At the AM05 level, Ba3CaFeRuO9 (P3m1) (remark: doubtful: it includes the strain energy of another functional's geometry) shows an energy of mixing from Ba3CaRu2O9 and Ba3CaFe2O9 in the P-3m1 structure of 7.502 meV/atom.